* ordered HgS0.625Te0.375 [#156]: PET-MAD-S 1.6 (machine-learned potential) c44 10.77 GPa, Poisson's ratio (Voigt–Reuss–Hill average) 0.365, vL (polycrystal) 2.923 km/s, isotropic aggregate VS 1.347 km/s, θD from elastic constants 146.3 K
* Ag2AuY3 [#164]: PET-OMAD-S (machine-learned potential) c44 26.86 GPa, Poisson's ratio (Voigt–Reuss–Hill average) 0.326, vL (polycrystal) 3.720 km/s, isotropic aggregate VS 1.890 km/s, θD from elastic constants 222.8 K
* Hg5Se7Zn2 [#119]: PET-OMat-S (machine-learned potential) c44 25.09 GPa, Poisson's ratio (Voigt–Reuss–Hill average) 0.332, vL (polycrystal) 3.088 km/s, isotropic aggregate VS 1.548 km/s, θD from elastic constants 169.0 K
* N2VY [#166]: PET-OMAD-S (machine-learned potential) c44 170.7 GPa, Poisson's ratio (Voigt–Reuss–Hill average) 0.225, vL (polycrystal) 8.239 km/s, isotropic aggregate VS 4.905 km/s, θD from elastic constants 730.9 K